Simulation summary

We ran HSE on SrMg5Zn2 (space group Immm, #71) and found that its density of states within about 0.4 eV of the Fermi level is 0.416 states/eV per atom.
We ran optB88-vdW on Hg substituting for In (HgIn) in PdAu3In (space group C2/c, #15) (1-in-6 replacement) and found that its density of states within about 0.4 eV of the Fermi level is 0.288 states/eV per atom.
When Nb substituting for Hf (NbHf) in HfWSi (space group Pnma, #62) (1-in-8 replacement) is calculated with LAK, the density of states within about 0.4 eV of the Fermi level is 0.385 states/eV per atom.
When Ru2Co3Ni (space group Pm, #6) is calculated with GAM, the density of states within about 0.4 eV of the Fermi level is 1.181 states/eV per atom, the spin polarisation near the Fermi level is -30.06 % and the largest spin moment on one atom is 1.891 μB.